First-principles data

According to DFT-PBE, alpha-potassium nitrate (space group Pnma) has a crystal density of 1.97 g/cm^3. In experiments on KNO3 (Pnma), the density is 2.109 g/cm³ (α, orthorhombic, G0_2).
At the DFT-r2SCAN level, cubic K3Ag3Sb2 (space group I-43m) shows a crystal density of 4.56 g/cm^3, a formation energy ΔEcp relative to the most competing phases of 168 meV per atom and a cohesive energy of 2.29 eV atom⁻¹.
At the r2SCAN+U+rVV10 level, Bi2MnFeO6 (space group Cm) shows a crystal density of 8.00 g/cm^3 and a formation energy ΔEcp relative to the most competing phases of 55 meV per atom.
According to r2SCAN+U, monoclinic Lu2NiHfO6 (space group P21/c) has a crystal density of 9.70 g/cm^3.